Relaxed structures from a DFT study of perovskite BaTiO3 with 1 La for Ba and 1 N for O in 8 formula units; lowest arrangement found, stress-free

They can include metastable forms, forms that only their symmetry keeps from distorting, and reference structures, such as a clean host or a free molecule. Many lattices were held, and may come from another functional. Learned potentials proposed many of the starting structures, and made any amorphous part.

A crystal, started in the perovskite structure (Ba7LaTi8NO23), relaxed in PBEsol with the lattice free:
{"group": "Cm", "cell": {"a": 11.219, "b": 11.209, "c": 8.019, "beta": 90.18}, "sites": [["Ba", "2a", 0.4936, 0, 0.5114], ["Ba", "2a", 0.496, 0.5, 0.0095], ["Ba", "2a", 0.4981, 0.5, 0.513], ["Ba", "4b", 0.2453, 0.2508, 0.01], ["Ba", "4b", 0.246, 0.2472, 0.5122], ["La", "2a", 0.4859, 0, 0.0193], ["N", "2a", 0.2591, 0, 0.004], ["O", "2a", 0.2458, 0.5, 0.9998], ["O", "2a", 0.2486, 0.5, 0.4984], ["O", "2a", 0.2508, 0, 0.4948], ["O", "4b", 0.1228, 0.3792, 0.2468], ["O", "4b", 0.1239, 0.1272, 0.7564], ["O", "4b", 0.1245, 0.3778, 0.756], ["O", "4b", 0.1247, 0.1264, 0.2522], ["O", "4b", 0.375, 0.3729, 0.2525], ["O", "4b", 0.3754, 0.3728, 0.7554], ["O", "4b", 0.3797, 0.1231, 0.7571], ["O", "4b", 0.3811, 0.1225, 0.2481], ["O", "4b", 0.499, 0.2413, 0.0012], ["O", "4b", 0.4993, 0.2486, 0.4995], ["Ti", "2a", 0.2393, 0.5, 0.7686], ["Ti", "2a", 0.2404, 0.5, 0.2672], ["Ti", "2a", 0.241, 0, 0.2589], ["Ti", "2a", 0.2464, 0, 0.7768], ["Ti", "4b", 0.4922, 0.2512, 0.2667], ["Ti", "4b", 0.4935, 0.2513, 0.7674]]}

A crystal, started in the perovskite structure (Ba7LaTi8NO23), relaxed in r2SCAN+rVV10 with the lattice free:
{"group": "Cm", "cell": {"a": 11.25, "b": 11.243, "c": 8.063, "beta": 90.18}, "sites": [["Ba", "2a", 0.4937, 0, 0.5112], ["Ba", "2a", 0.4961, 0.5, 0.0096], ["Ba", "2a", 0.4985, 0.5, 0.5131], ["Ba", "4b", 0.2457, 0.2509, 0.0101], ["Ba", "4b", 0.2462, 0.2471, 0.5122], ["La", "2a", 0.4881, 0, 0.0185], ["N", "2a", 0.2586, 0, 0.003], ["O", "2a", 0.2448, 0.5, 0.999], ["O", "2a", 0.2481, 0.5, 0.4977], ["O", "2a", 0.2504, 0, 0.4927], ["O", "4b", 0.1229, 0.3794, 0.2469], ["O", "4b", 0.1233, 0.1274, 0.7563], ["O", "4b", 0.1241, 0.3783, 0.7566], ["O", "4b", 0.1246, 0.1263, 0.2522], ["O", "4b", 0.375, 0.3729, 0.2529], ["O", "4b", 0.3752, 0.3727, 0.7556], ["O", "4b", 0.3795, 0.1234, 0.7569], ["O", "4b", 0.3811, 0.1231, 0.2479], ["O", "4b", 0.4988, 0.2416, 0.0003], ["O", "4b", 0.4991, 0.2487, 0.4983], ["Ti", "2a", 0.2393, 0.5, 0.7692], ["Ti", "2a", 0.2407, 0.5, 0.2683], ["Ti", "2a", 0.2411, 0, 0.2594], ["Ti", "2a", 0.2473, 0, 0.7787], ["Ti", "4b", 0.4923, 0.2512, 0.2675], ["Ti", "4b", 0.4938, 0.2518, 0.7683]]}

A crystal, started in the perovskite structure (Ba7LaTi8NO23), relaxed in LDA with the lattice free:
{"group": "Cm", "cell": {"a": 11.122, "b": 11.119, "c": 7.91, "beta": 90.08}, "sites": [["Ba", "2a", 0.4941, 0, 0.51], ["Ba", "2a", 0.4964, 0.5, 0.0088], ["Ba", "2a", 0.4986, 0.5, 0.5109], ["Ba", "4b", 0.2458, 0.2508, 0.0091], ["Ba", "4b", 0.2465, 0.2473, 0.5106], ["La", "2a", 0.4883, 0, 0.0147], ["N", "2a", 0.2589, 0, 0.0048], ["O", "2a", 0.2453, 0.5, 0.0021], ["O", "2a", 0.2482, 0.5, 0.5013], ["O", "2a", 0.2504, 0, 0.4988], ["O", "4b", 0.1221, 0.379, 0.2479], ["O", "4b", 0.1231, 0.378, 0.7582], ["O", "4b", 0.1233, 0.1272, 0.7568], ["O", "4b", 0.124, 0.1267, 0.2532], ["O", "4b", 0.3741, 0.3733, 0.2535], ["O", "4b", 0.3743, 0.3733, 0.7559], ["O", "4b", 0.3792, 0.123, 0.758], ["O", "4b", 0.38, 0.1225, 0.2498], ["O", "4b", 0.4986, 0.2416, 0.0034], ["O", "4b", 0.4992, 0.2486, 0.5023], ["Ti", "2a", 0.2412, 0.5, 0.7657], ["Ti", "2a", 0.2421, 0.5, 0.265], ["Ti", "2a", 0.2431, 0, 0.2567], ["Ti", "2a", 0.2467, 0, 0.7732], ["Ti", "4b", 0.4936, 0.2508, 0.2638], ["Ti", "4b", 0.4944, 0.2511, 0.7638]]}
